monoclinic zirconium(IV) oxide (P21/c), technetium atom occupying a zirconium lattice site, charge -3, spin 1, about C1 symmetry, nucleus: Tc with 4 O at 1.98 to 2.13 Å and 2 Zr at 2.71 to 2.75 Å, part of the defect and with the most spin; HSE06 hybrid DFT (remark: transition-metal guests' couplings missed their lab check; this charge is never the stable one; the ground state is unsure; the orbital term is left out, and may be large); smallest-magnitude principal value of the ⁹⁹Tc hyperfine tensor: -172 MHz; ⁹⁹Tc HFC tensor principal component (intermediate in magnitude): -360 MHz; largest-magnitude principal component of the technetium-99 hyperfine interaction: -383 MHz; core-polarization correction to a_iso(⁹⁹Tc): -81.1 MHz
bare α-quartz SiO2(0001), closed by siloxane bridges, band of the antisymmetric deformation of CH3 bonded to Si (6 modes per cell) at the reacting site after the step SiMe3(NMe2) → SiMe3* + NMe2*, 1.4 nm² cell; DFT (PBEsol) (remark: such values missed their lab check in r2SCAN+rVV10; the product may have lower forms); intensity-weighted harmonic frequency ΣI_iω_i/ΣI_i: 1383 cm-1
gaseous AlMe(NEt2), name: (diethylamido)(methyl)aluminium; G0W0@ωB97X-D3(BJ)//ωB97X-D3(BJ) (remark: not checked against measurements); binding energy of occupied level 7 counted down from the HOMO, degenerate levels counted once: 12.2 eV; binding energy of occupied level 8 counted down from the HOMO, degenerate levels counted once: 12.8 eV; binding energy of occupied level 9 counted down from the HOMO, degenerate levels counted once: 13.0 eV; binding energy of occupied level 10 counted down from the HOMO, degenerate levels counted once: 13.5 eV; binding energy of occupied level 11 counted down from the HOMO, degenerate levels counted once: 13.8 eV; binding energy of occupied level 12 counted down from the HOMO, degenerate levels counted once: 14.0 eV
Ru(0001), with a quarter layer of O in hcp hollows (2×2), C atom (bonded to O and 2 C; one of 2 alike) of intact adsorbed 2,2,6,6-tetramethyl-3,5-heptanedione (enol), coverage 0.57 per nm²; r2SCAN ΔSCF on r2SCAN+rVV10 geometries (remark: not checked against measurements); core-level C 1s binding-energy shift (relative to C bonded to O and 2 C in gaseous Hthd, a mean over 2 such atoms, after adding the adsorbate-free surface's work function): -1.39 eV; initial-state part of the C 1s shift (relative to C bonded to O and 2 C in gaseous Hthd, a mean over 2 such atoms, after adding the adsorbate-free surface's work function): 1.61 eV; final-state (screening) part of the C 1s shift (relative to C bonded to O and 2 C in gaseous Hthd, a mean over 2 such atoms, after adding the adsorbate-free surface's work function): -3.00 eV
gaseous GeCl2(OMe2), name: dichloro(dimethyl ether)germanium; binary-encounter-Bethe (BEB) theory on G0W0 levels//ωB97X-D3(BJ) (remark: not checked against measurements); peak position of the electron-impact ionization cross section: 69 eV
reaction CCCC* → 2 C2* on Sc/Si-terminated ScSi(010) (axes c < a < b); rev-vdW-DF2 (remark: this method missed its lab check); activation energy from the adsorbed reactant: 0.71 eV
2H-aluminium nitride, magnesium atom occupying an aluminum lattice site paired with a hafnium atom occupying an aluminum lattice site, charge -1, spin 1/2, about Cs symmetry, nucleus: Al with 4 N at 1.87 to 1.90 Å, 5.27 Å from the atom with the most spin; PBEsol on HSE06 geometries (remark: rough, as it's sensitive to the k-mesh; the isotropic part lacks core polarization); ²⁷Al Fermi contact coupling A_iso: 26.2 MHz; ²⁷Al dipolar hyperfine coupling b (A∥ = a_iso + 2b): 0.83 MHz
missing sulfur atom with 2 added fluorine atoms near the monolayer-MoS2/amorphous-Al2O3 interface, interface 1, 1.5 Å deep in the monolayer MoS2; HSE06+D3(BJ) (remark: one site in one model; a broken-symmetry spin state; includes a wider rearrangement of the stack; its depth differs with its charge; not checked against measurements); energy required to remove 2 F as free atoms, with the charge staying at -1: 7.93 eV
Si(111) surface capped with one H per outermost atom and then modified by adding HF at an areal density of 3.5 nm⁻², recoil ejection of F from the surface, F bonded to 1 surface Si atom and 0.28 Å lower than the highest atom, initial velocity along the outward normal, 1.15 nm² supercell, T = 0 K; r2SCAN+rVV10 on r2SCAN geometries (remark: the same calculation in r2SCAN missed its lab check on differences between elements' cohesive energies); E_removal (neutral F to infinite separation, unrelaxed): 6.80 eV
Be-for-Zr substitution in amorphous Zr41Si11N48, sample mean, one value per site; RPBE on r2SCAN geometries (remark: not checked against measurements; a learned potential made the glass; only 1 site gave a value; sites were chosen for an easy hop of the host's atom); vacancy binding energy, Eb, with a neighbouring Zr vacancy (positive if attractive): -0.49 eV; vacancy-assisted diffusion activation energy measured from the Zr self-diffusion value (difference of migration barriers, less the binding to the vacancy): -0.50 eV
solid Fe(C5H3BrI)(C5H5) (C5H3BrI has SMILES Brc1c[cH-]cc1I), molecular crystal, P212121, Z = 4 (primitive cell); r2SCAN+rVV10//rev-vdW-DF2 (remark: the same calculation in rev-vdW-DF2 missed its lab check on differences between like compounds; melting and decomposition are ignored); base-10 logarithm of the vapor pressure in Pa at 25 °C: -1.3; base-10 logarithm of the vapor pressure in Pa at 50 °C: 0.0; base-10 logarithm of the vapor pressure in Pa at 100 °C: 2.1; base-10 logarithm of the vapor pressure in Pa at 150 °C: 3.7; temperature giving 1 Torr saturation vapor pressure over the solid: 373 K
a-GaZnO (Ga:Zn = 5:1), O atom (bonded to 3 Ga; 3.49 Å from the defect) at interstitial H (charge -1; as a hydroxyl; nearest metals Ga at 2.3 Å, Ga at 2.4 Å, Ga at 2.4 Å, Zn at 2.7 Å and Ga at 3.1 Å); LAK on r2SCAN geometries (remark: such values missed their lab check; a learned potential made the glass; metals trap two of the electrons; includes a lasting rearrangement of the glass); electric quadrupole coupling constant C_Q of the O-17 nucleus: 5.01 MHz
In2O3 (amorphous), O atom (bonded to 3 In; to 4 In without the defect; 2.57 Å from the defect) at two interstitial H from a split H2 (charge 0; as one H on metal and a hydroxyl; the metals nearest to either H are In at 1.9 Å, In at 2.1 Å, In at 2.6 Å, In at 2.6 Å and In at 3.1 Å); LAK on r2SCAN geometries (remark: such values missed their lab check; a learned potential made the glass; includes a lasting rearrangement of the glass); electric quadrupole coupling constant C_Q of the O-17 nucleus: 3.13 MHz
amorphous In-Ga-Zn oxide (In:Ga:Zn = 5:1:3), In atom (bonded to 5 O; to 6 O without the defect; 2.36 Å from the defect) at an O vacancy holding one H (charge +1; as H on metal; the missing O was bonded to 2 In and 2 Zn; nearest metals Zn at 1.9 Å, Zn at 2.0 Å, In at 2.2 Å, In at 2.4 Å and Ga at 3.3 Å); r2SCAN meta-GGA (remark: such values missed their lab check, which had only other elements; a learned potential made the glass; the sign means little, as η is near 1); C_Q(¹¹⁵In): 189 MHz; EFG asymmetry parameter η: 0.98
SiMe4 adsorbed on GaN(0001), with OH on three in four of the top Ga atoms and H2O on the rest, 0.95 intact molecules per nm²; HSE06-D3//r2SCAN+rVV10 (remark: not checked against measurements; the slab has an unscreened polarization field; the surface is metastable, as it has a lower form); adsorption energy (negative if bound): -0.42 eV
ordered GeSe0.75S0.25 (P-1), tin atom occupying a selenium lattice site, chemically ordered alloy, 2i site, 3 Ge neighbors, mean bond length 2.57 Å; HSE06 hybrid DFT (remark: a charge may not be stable; a lower state may be missing); acceptor ionization energy (0/-): 0.82 eV; E_CBM - E(0/-): 0.64 eV; E(-/2-) - E_VBM: 0.93 eV; E_CBM - E(-/2-): 0.53 eV
the reaction NH3* → NH2* + H* on Ir(100); rev-vdW-DF2; length of the breaking N-H bond in the transition state: 1.37 angstrom; magnitude of the imaginary vibrational wavenumber at the saddle point, slab kept rigid: 1116 cm-1; net QTAIM charge on the adsorbate in the transition state: 0.04 e; ZPE correction to the forward barrier: -0.17 eV
CH2C(O)O adsorbed on the Rh(100) surface; optB88-vdW//rev-vdW-DF2 (remark: the same calculation in rev-vdW-DF2 missed its lab check); formation energy relative to CH4(g), H2O(g) and H2(g): 1.71 eV
beta-gallium sesquioxide, carbon atom occupying an oxygen lattice site, charge -1, spin 1/2, on the O site with 3 Ga at a mean 1.87 Å, about Cs symmetry, nucleus: O with 3 Ga at 1.84 to 1.95 Å, 2.77 Å from the atom with the most spin; HSE06 hybrid DFT; ¹⁷O A_iso: -31.0 MHz; ¹⁷O anisotropic HFCC A_aniso (A∥ = A_iso + 2A_aniso): -6.78 MHz; eQV_zz/h at the ¹⁷O nucleus: 6.58 MHz; EFG asymmetry parameter η: 0.06; Voronoi spin population of the atom: 0.047 electrons; s contribution to the site's PAW-sphere spin magnetisation: 0.004 electrons
A-type lanthanum sesquioxide, oxygen vacancy paired with a fluorine atom occupying an oxygen lattice site, charge -3, spin 1, on the O site with 6 La at a mean 2.73 Å and the O site with 4 La at a mean 2.39 Å, about C1 symmetry, nucleus: La with 5 O at 2.36 to 3.12 Å and 1 F at 2.94 Å, 3.84 Å from the atom with the most spin; r2SCAN on HSE06 geometries (remark: the ground state is unsure); Voronoi spin population of the atom: 0.245 electrons
hafnium(IV) oxide (Pca21), yttrium atom occupying a hafnium lattice site paired with an aluminum atom occupying a hafnium lattice site, energetically preferred configuration in each charge state; DD-r2SCAN (remark: not checked against measurements); relaxation volume in charge state 0: 6.6 Å3; dE_f/dε for biaxial strain in the (001) plane, tension positive, q = 0: -83 meV/%; slope of defect formation energy vs. axial tensile strain, uniaxial stress in the [100] direction, q = 0: 11 meV/%
vacancy on the C site near the interface of SiO2 on the polar faces of 4H-polytype SiC, model 3, interface 2: SiO2 on the (000-1) C-polar face of 4H-SiC, site 5.8 Å into the 4H-SiC, 4 Si neighbours; HSE06 hybrid DFT (remark: one site in one model; this method missed its lab check); Fermi-contact term A_iso for Si-29, atom of highest spin density, q = -1: -366.2 MHz
boron nitride (F-43m), B recoil, [-1 -0.72 0.65] recoil in a 184-atom cell at 0 K, 4-fold N coordination, launched 11° from the vector to a bonded neighbour, initial line of flight passing 0.3 Å from the N atom 1.5 Å ahead; r2SCAN molecular dynamics (remark: not checked against measurements; from the kinematics of one head-on collision with a free atom); lowest H ion impact energy that can deliver the threshold recoil for any residual damage: 110 eV; lowest He ion impact energy that can deliver the threshold recoil for any residual damage: 43.4 eV; lowest B ion impact energy that can deliver the threshold recoil for any residual damage: 34.2 eV; lowest F ion impact energy that can deliver the threshold recoil for any residual damage: 37.0 eV; lowest Ar ion impact energy that can deliver the threshold recoil for any residual damage: 51.0 eV; lowest As ion impact energy that can deliver the threshold recoil for any residual damage: 77.6 eV
H_i defect in amorphous In-Ge oxide, cation ratio In:Ge = 5:1, sample #6 (155 atoms), Fermi level at the CBM, relative to ½H2; HISS (remark: a learned potential made the glass; not checked against measurements; includes a lasting rearrangement of the glass); defect formation energy at the lowest-energy site (q = -1, OH beside two trapped electrons): 0.60 eV
N diffusion into the W(100) surface, 1.2 N atoms/nm², from the lowest-energy site within 2.15 Å below the surface to the lowest-energy site at a depth of 2.15–4.3 Å; BEEF-vdW + harmonic transition-state theory on rescaled rev-vdW-DF2 geometries and vibrations (remark: the same calculation in rev-vdW-DF2 missed its lab check); log₁₀(k/s⁻¹) at 200 °C: -1.2; log₁₀(k/s⁻¹) at 300 °C: 1.3; log₁₀(k/s⁻¹) at 400 °C: 3.0
single interstitial Rh atom in a-Al2SiO5, Fermi level in the centre of the gap; PBEsol on r2SCAN geometries (remark: not checked against measurements; a learned potential made the glass; this method may prefer other sites); energetically favoured charge state: 1 e
WOF2I2 + HI → WOFI3 + HF (gas-phase protonolysis); transition-state theory with Eckart tunneling on ωB97M-V//ωB97X-D3(BJ) (remark: this method missed its lab check on rates); log10(k∞/cm³ molecule⁻¹ s⁻¹) at 100 °C: -24.2; log10(k∞/cm³ molecule⁻¹ s⁻¹) at 200 °C: -22.0; log10(k∞/cm³ molecule⁻¹ s⁻¹) at 300 °C: -20.5; log10(k∞/cm³ molecule⁻¹ s⁻¹) at 400 °C: -19.4
alpha-aluminum(III) oxide (R-3c), hydrogen at an interstitial site paired with a zinc atom occupying an aluminum lattice site, charge +2, spin 1, about C1 symmetry, nucleus: O with 4 Al at 1.87 to 2.02 Å, 2.49 Å from the atom with the most spin; PBEsol on HSE06 geometries; ¹⁷O A_iso: -5.75 MHz; ¹⁷O anisotropic HFCC A_aniso (A∥ = A_iso + 2A_aniso): -13.0 MHz; eQV_zz/h at the ¹⁷O nucleus: -1.19 MHz; Voronoi spin population of the atom: 0.160 electrons
Ti(CH3CH(CH3)O)4 + HCOOH → Ti(CH3CH(CH3)O)3(HCOO) + CH3CH(CH3)OH (gas phase); r2SCAN-D4//ωB97X-D3(BJ) (remark: the same calculation in ωB97M-V missed its lab check on activation energies; the saddle lies below the separated products); activation enthalpy ΔH‡ at 298 K for the singlet pathway from isolated reactants: -80.6 kJ/mol
zinc and silicon co-doped AlN, hexagonal BN-like polymorph with planarity enforced, 16.7% and 16.7% of cation sites respectively, lattice-matched in plane to wurtzite (0001), biaxially strained by -3%, one SQS supercell (Al32Zn8Si8N48); r2SCAN meta-GGA (remark: not checked against measurements); energy difference from the wurtzite film, E − E_film(wurtzite): 674.0 meV per formula unit
reaction NH* → H* + N* on Al/Co-terminated CoAl(110) precovered with 6.6 AlCl per nm², in-plane cell area 0.91 nm²; rev-vdW-DF2 (remark: the barrier may be too high, as the path starts above the reactants' lowest state; the layer rearranges into a higher form than its reference, and a lower one may exist); length of the breaking N-H bond in the transition state: 1.45 angstrom; magnitude of the imaginary vibrational wavenumber at the saddle point, slab kept rigid: 1251 cm-1; net QTAIM charge on the adsorbate in the transition state: -1.49 e; ZPE correction to the forward barrier: -0.18 eV
S₁ on bare wurtzite ZnO(10-10); transition-state theory on HSE06//r2SCAN+rVV10 with r2SCAN+rVV10's prefactor (remark: the same calculation in r2SCAN+rVV10 missed its lab check on barriers; assumes that the spin changes freely along the path); hopping rate per path in the easiest direction at 25 °C: 1.2e-16 s⁻¹; hopping rate per path in the easiest direction at 100 °C: 8.2e-11 s⁻¹; hopping rate per path in the easiest direction at 250 °C: 0.00039 s⁻¹; hopping rate per path in the easiest direction at 400 °C: 2.0 s⁻¹